DFT results

An O atom (neighbours Ga at 1.88 Å (which has 4 O), Zn at 1.91 Å (4 O), Zn at 2.04 Å (5 O), Zn at 2.12 Å (5 O)) in amorphous GaZnO_x (Ga/Zn = 1/5) (no defects, quench #3, broadening = 1 eV, energy calibrated to expt. ZnO peak) was studied in LAK with a full core hole on r2SCAN geometries (remark: such values missed their lab check; a learned potential made the glass), where its onset energy of the oxygen K-edge NEXAFS spectrum at the 0.25 Mb level equals 532.18 eV, its intensity-weighted mean energy of the O K-edge absorption (528–548 eV) equals 538.61 eV and its O K-edge NEXAFS peak energy (sole peak) equals 535.3 eV.
Within r2SCAN with a full core hole, a random O atom in a-InGaZnO (In:Ga:Zn = 10:1:1) (pristine structure) (remark: such values missed their lab check; a learned potential made the glass) is found to have an arithmetic mean of the oxygen K-edge onsets of 56 sites (defined at 0.25 Mb, 1 eV spectral broadening, energy axis calibrated with the measured ZnO peak) of 531.51 eV, a minimum O K-edge absorption onset over 56 sites (cross-section threshold 0.25 Mb, 1 eV broadening, calibrated to the measured ZnO peak) of 530.87 eV, an upper end of the range of oxygen K-edge onsets across 56 sites (defined at 0.25 Mb, 1 eV spectral broadening, energy axis calibrated with the measured ZnO peak) of 532.33 eV, a 1σ scatter of the O K-edge XAS onset over 56 sites of 0.37 eV, an O K-edge absorption onset averaged over the 5 sites bonded to 2 In and 1 Ga (0.25 Mb threshold, 1 eV broadening, calibrated to the measured ZnO peak) of 531.58 eV and an O K-edge absorption onset averaged over the 3 sites bonded to 2 In and 1 Zn (0.25 Mb threshold, 1 eV broadening, calibrated to the measured ZnO peak) of 531.08 eV.